DFT results

| Crystal | Symmetry | System | Method | Remark | Result |
|---|---|---|---|---|---|
| TiSSe | P3m1 | - | MS-B86bl | - | density of states within about 0.4 eV of the Fermi level 0.368 states/eV per atom |
| Cr3Si-type Mo₃Sn | - | - | HSE06 | - | density of states within about 0.4 eV of the Fermi level 0.430 states/eV per atom |
| NbMoCr2C2 | P4mm | - | vdW-DF3-opt1 | - | density of states within about 0.4 eV of the Fermi level 0.656 states/eV per atom |
| TaNbN₂ | Fmmm | - | r²SCAN | - | density of states within about 0.4 eV of the Fermi level 0.624 states/eV per atom; highest zone-centre vibration of the computed cell 677.2 cm⁻¹ |
| IrPt₅ | P4/mmm | - | WC | - | density of states within about 0.4 eV of the Fermi level 1.438 states/eV per atom |
| Ga4Al2N4SbP | Cm | +1.5% biaxial strain in the (100) plane | r²SCAN | - | density of states within about 0.4 eV of the Fermi level 0.081 states/eV per atom; energy relative to the unstrained cell 6.144 meV/atom; mean in-plane stress, positive in tension 4.337 GPa |
| BaMn₂Sb₂O | P4/mmm | cell parameters taken from BaMn₂As₂O | AM05+U+SOC | - | density of states within about 0.4 eV of the Fermi level 0.382 states/eV per atom; largest spin moment on one atom 4.019 μB; largest orbital moment on one atom, in size 0.008 μB |
| Ta6CN5 | P-31m | - | rSCAN | - | density of states within about 0.4 eV of the Fermi level 0.255 states/eV per atom |
| Sr2LaFe2RuO9 | P-3m1 | - | r²SCAN | - | density of states within about 0.4 eV of the Fermi level 0.230 states/eV per atom; spin polarisation near the Fermi level -20.35 %; highest zone-centre vibration of the computed cell 664.1 cm⁻¹; largest spin moment on one atom 3.609 μB |
| LaTaNbRu3 | I4/mmm | - | r²SCAN | - | density of states within about 0.4 eV of the Fermi level 0.576 states/eV per atom; highest zone-centre vibration of the computed cell 253.4 cm⁻¹ |
| Y₃InSc₄Te₄ | I4mm | - | TM | - | density of states within about 0.4 eV of the Fermi level 0.886 states/eV per atom |
| TiCo5 | Cmmm | - | r²SCAN | doubtful | density of states within about 0.4 eV of the Fermi level 0.713 states/eV per atom; spin polarisation near the Fermi level -56.50 %; largest spin moment on one atom 1.776 μB |
| V₆Mo₃AlZn₂ | Immm | - | r²SCAN | - | density of states within about 0.4 eV of the Fermi level 0.938 states/eV per atom; shear modulus (Hill average) 49.58 GPa; Young's modulus (Hill average) 137.1 GPa; highest zone-centre vibration of the computed cell 370.6 cm⁻¹; energy of mixing from V2MoAl and V2MoZn in the Fm-3m structure -1.222 meV/atom; Poisson's ratio (Hill average) 0.382 |
| SnGeMnTe4 | Cm | - | rev-vdW-DF2+SOC | - | density of states within about 0.4 eV of the Fermi level 0.444 states/eV per atom; largest spin moment on one atom 3.736 μB; largest orbital moment on one atom, in size 0.058 μB |
| Y₆Ge₃Se₂S | C2/m | +0.75% biaxial strain parallel to (001) | PBEsol | - | density of states within about 0.4 eV of the Fermi level 0.285 states/eV per atom; energy relative to the unstrained cell 0.959 meV/atom; mean in-plane stress, positive in tension 0.895 GPa |
| Ni₄Al₃In₅ | P4̄3m | - | MS1 | doubtful | density of states within about 0.4 eV of the Fermi level 0.394 states/eV per atom |